## Ga₄SiS₄ (space group Pa3̄)
r²SCAN results
DOS effective mass of electrons m_de: 2.73 m₀
m*_DOS,h: 2.15 m₀
minimum energy separation to the next conduction band for states near the CBM: 0.00 eV
minimum directional electron effective mass: 0.85 m₀
effective electron mass m_n* in the direction of largest mass: 0.85 m₀
energy of the lowest opposite-spin conduction state above the conduction band minimum: 0.00 eV

## HfMo₇S₁₆ (space group Cm)
r2SCAN+D4 results
modulus of rigidity (G): 36 GPa
Young modulus: 88 GPa

## Sc5GeS4 (space group I4/m)
r2SCAN+rVV10 results
elongation of the Wulff shape: 1
Wulff shape flatness: 1.016
mean surface energy of the equilibrium morphology: 0.86 J m-2
E_form (5 nm NP): -1.797 eV atom⁻¹
ECS sphericity: 0.81

## Co2Ni5 (space group C2/c), (31-2) surface
r2SCAN+rVV10 results
specific surface energy: 2.6 J m-2

## Zn₂InPN₄ (space group Pmn2₁)
HSE results
calculated band gap: 2.9 eV

## Bi₃InS₆ (space group R3m)
r2SCAN+rVV10 results
lowest formation energy of an A_B + B_A antisite defect pair: 0.06 eV

## Mn3Al9Ge (space group P63/mmc)
r²SCAN results
modulus of rigidity (G): 63 GPa
Young modulus: 157 GPa

## tetragonal CaTiO3 (space group I4/mcm)
GW (G0W0@r2SCAN) results
calculated band gap: 4.2 eV
experiment: CaTiO3 (orthorhombic, Pnma): band gap 3.6 eV

## TaV₂Te₆ (space group C2/m)
r2SCAN+rVV10 results
elongation of the Wulff shape: 1.07
Wulff shape flatness: 2.34
relative area of the most exposed facet family in the Wulff construction: 50 %
mean surface energy of the equilibrium morphology: 0.39 J m-2
E_form (5 nm NP): -0.352 eV atom⁻¹
ECS sphericity: 0.80

## Co3ZnC (space group Pm-3m), (100) surface
r²SCAN results
r2SCAN-calculated energy of nondissociative adsorption of NH₃: -1.06 eV

## CrPd6Te2 (space group I4mm), (001) surface
RPBE results
E_ads(H) from RPBE: 0.46 eV

## Tl₂Mg₃Cl₈ (space group C2/m)
HSE results
calculated min. direct gap: 5.36 eV

## Hf₃TiO₈ (space group I4̄2m)
r2SCAN+rVV10 results
average volume per atom: 11 Å³/atom

## (112̄0) MgZn2-type UNi₂ surface
r²SCAN results
WF: 3.7 eV

## monoclinic As2Se3 (space group P21/c)
r2SCAN+D4 results
enthalpy of formation: -0.1 eV atom⁻¹
experiment: formation enthalpy -102.5 kJ/mol (monoclinic, 298.15 K)

## Mn3Pd7 (space group C2/m), (10-1) surface
r²SCAN results
WF: 4.4 eV

## (011̄1) LaGaSn surface (space group P3m1)
r2SCAN+rVV10 results
specific surface energy: 0.9 J m-2

## (001) Nb₅S₂ surface (space group I4/mmm)
rev-vdW-DF2 results
specific surface energy: 0.4 J m-2

## Ca2PN3 (space group Cmc21)
r²SCAN results
enthalpy of formation: -1.2 eV atom⁻¹

## (201̄) Th₅Pd₂ surface (space group C2/c)
r²SCAN results
specific surface energy: 1.1 J m-2

## (110) Y₄CN surface (space group Imma)
r2SCAN+rVV10 results
WF: 2.7 eV

## cubic perovskite AgZnF₃
r2SCAN+rVV10 results
theoretical density: 6.14 g cm⁻³
cohesion energy: 3.52 eV atom⁻¹

## (101̄0) Ta₃GaC₂ surface (space group P6₃/mmc)
r²SCAN results
specific surface energy: 2.1 J m-2

## Mn₅Ga₂Si (space group Cmcm)
r²SCAN results
theoretical density: 6.53 g cm⁻³
signed distance to the hull of all other phases (positive above): 29 meV per atom
cohesion energy: 3.54 eV atom⁻¹
total DOS at the Fermi energy: 0.47 per eV per atom